DFT results

We ran RPBE on rescaled r2SCAN geometries (VASP) on Te substituting for Ag at an intrinsic stacking fault (ISF) on (111) in Ag [Fm-3m] (remark: not checked against measurements) and found that its E_seg at the site nearest the fault plane, negative for binding is -0.040 eV.
When Ca solute atom at an Ru lattice site, coherent TB on (10-12), in Ru [P63/mmc] is calculated with RPBE on r2SCAN geometries (remark: not checked against measurements; the reference site may not be converged), the segregation energy E_seg at the fault-plane site with the smaller atomic volume, negative if segregation is favourable is 0.302 eV and the ΔE_seg (most favorable site near the fault, negative = segregation favored) is -1.295 eV.